{"compound": "C54 titanium disilicide", "system": "+0.75% uniaxial strain along [100]", "method": "PBE", "density of states within about 0.2 eV of the Fermi level [states/eV per atom]": 0.375, "energy relative to the unstrained cell [meV/atom]": 0.607, "uniaxial stress, positive in tension [GPa]": 2.114}
{"compound": "AlCu", "space_group": "No. 221", "system": "started as CsCl type", "method": "r²SCAN", "density of states within about 0.2 eV of the Fermi level [states/eV per atom]": 0.290, "mean Fermi velocity [10⁵ m/s]": 9.108}
{"compound": "HfMoN2", "space_group": "No. 187", "system": "+1.6% biaxial strain in the (10-10) plane", "method": "PBE", "density of states within about 0.2 eV of the Fermi level [states/eV per atom]": 0.266, "mean Fermi velocity [10⁵ m/s]": 2.504}
{"compound": "In2BiBr", "space_group": "No. 187", "method": "LDA", "remark": "doubtful", "density of states within about 0.2 eV of the Fermi level [states/eV per atom]": 0.102}